First-principles data

compound	symmetry	case	functional	workfunction [eV]
(01-15)-oriented Ba3LaO4 surface	#166	-	r2SCAN+rVV10	2.7
Pd2In3	P-3m1	(10-10) surface	r2SCAN	4.3
(110)-oriented W3Si4 surface	#139	-	r2SCAN	4.4
(010)-oriented Ir2ZrSi surface	#63	-	r2SCAN	3.7